Simulation summary

At the hybrid DFT (HSE06) level, K3HSe [Pm-3m] shows a computed least direct gap of 3.98 eV, a computed band gap with spin-orbit coupling of 3.87 eV and a computed least direct gap with spin-orbit coupling of 3.87 eV.

At the GW (G₀W₀@r²SCAN) level, Ag2HgSiS4 [I-42m] shows a computed least direct gap of 1.74 eV, a quasiparticle weight at valence top of 0.76, a quasiparticle weight at conduction bottom of 0.79, a computed band gap with spin-orbit coupling of 1.58 eV and a computed least direct gap with spin-orbit coupling of 1.71 eV.

According to hybrid DFT (HSE06), C10H13BrO4S [P-1] has a computed least direct gap of 4.79 eV and a computed band gap with spin-orbit coupling of 4.71 eV.

According to hybrid DFT (HSE06), MgMoF5 [P21/c] has a computed least direct gap of 4.00 eV.